First-principles data

V2CdBr6, 2D sheet by HSE06 hybrid DFT => electron affinity 3.03 eV